Simulation summary

r2SCAN meta-GGA run on CdAl2SeTe3 (P1), +3% uniaxial strain along [010] finished: distance from Te to its farthest first-shell neighbor = 2.856 Å, average transverse strain = -0.908 %
r2SCAN meta-GGA run on LaTe2 (No. 12), -0.75% uniaxial strain along [100] finished: distance from Te to its farthest first-shell neighbor = 3.347 Å
r2SCAN meta-GGA run on Cu2GeS2Te (No. 44), -2% uniaxial strain along [010] finished: distance from Te to its farthest first-shell neighbor = 2.622 Å, average transverse strain = 0.532 %
HSE06+D3 run on Al2Te5 (No. 36), +1% biaxial strain in the (001) plane finished: distance from Te to its farthest first-shell neighbor = 3.006 Å, relative change in the (001) interplanar spacing = -0.745 %
r2SCAN meta-GGA run on ordered Mg0.5Cd0.25Zn0.25Te (No. 8), -0.75% uniaxial strain along [010] finished: distance from Te to its farthest first-shell neighbor = 2.836 Å, average transverse strain = 0.233 %
r²SCAN+rVV10 run on ordered NiTe0.25S0.75 (No. 6), -0.75% uniaxial strain along [100] finished: distance from Te to its farthest first-shell neighbor = 2.602 Å, average transverse strain = 0.194 %
r2SCAN meta-GGA run on Ga2SeTe2 (No. 44) finished: distance from Te to its farthest first-shell neighbor = 2.672 Å
r2SCAN meta-GGA run on La3Y3Bi3Te2Se (No. 8), at 3 GPa finished: distance from Te to its farthest first-shell neighbor = 3.213 Å, ΔV/V = -4.492 %
r2SCAN meta-GGA run on SnGe5S2Te4 (No. 8), +1% uniaxial strain along [100] finished: distance from Te to its farthest first-shell neighbor = 3.481 Å, average transverse strain = -0.076 %
r²SCAN+rVV10 run on ordered Sn0.5Ge0.5Se0.5Te0.5 (No. 11), +1% uniaxial strain along [010] finished: distance from Te to its farthest first-shell neighbor = 2.927 Å, average transverse strain = -0.339 %
r2SCAN meta-GGA run on CuAlSTe (No. 9), +2% biaxial strain in the (001) plane finished: distance from Te to its farthest first-shell neighbor = 2.626 Å, relative change in the (001) interplanar spacing = -2.329 %
HSE06 hybrid DFT run on Cd3STe2 (Imm2), -3% biaxial strain in the (001) plane finished: distance from Te to its farthest first-shell neighbor = 2.822 Å, relative change in the (001) interplanar spacing = 3.965 %